DFT results

DFT-r2SCAN run on CsRbOsO2F4 (space group Cm, #8), under biaxial strain of +1.5% in the (001) plane finished: lowest optical phonon frequency at Γ (imaginary shown as negative) = 53.55 cm⁻¹, orientationally averaged electronic relative permittivity ε_r,∞ = 2.545, mean long-wavelength refractive index = 1.595
r²SCAN+D3(BJ) run on Pt3SeS3Te2 (space group P3m1, #156), under biaxial strain of +2.4% in the (0001) plane finished: lowest optical phonon frequency at Γ (imaginary shown as negative) = 33.69 cm⁻¹